DFT results

With HSE06 ΔSCF on r2SCAN+rVV10 geometries, we obtain for a C atom (in C6H14NSi; bonded to 2 H, N and C; one of 2 alike) of the adsorbed product of the step O-H* + SiMe3(NC4H8) → O-SiMe2(NC4H8)* + CH4 on low-cristobalite SiO₂ (101) facet terminated by single silanols at 4.9/nm² (coverage = 0.61/nm2) (remark: its lab check passed, but had no case like this; the product may have lower forms) a core-level C 1s binding energy (from the vacuum level of the adsorbate-free surface, calibrated to one measured line) of 291.14 eV.